At the PBE0-D3(BJ)/SMD//B3LYP-D4 level, the aqueous-phase hydrolysis of the B-N linkage by water in the B(OH)2-NHSiH3 cluster representing SiBN (pure water, 3 explicit water molecules added, associative alternative to the lowest pathway identified) (remark: this method missed its lab check) shows a largest free energy barrier at 25 °C measured from the reactants or any preceding minimum of 76.5 kJ mol⁻¹.
At the scalar-relativistic r2SCAN level, an isolated pair of neutral Pd and Te atoms (lowest electronic state found, spin-unrestricted) shows a net number of unpaired spins at a separation of 1.5 Å of 2, a net number of unpaired spins at a separation of 1.6 Å of 2, a net number of unpaired spins at a separation of 1.8 Å of 2, a net number of unpaired spins at a separation of 2 Å of 2 and a net number of unpaired spins at a separation of 2.2 Å of 2.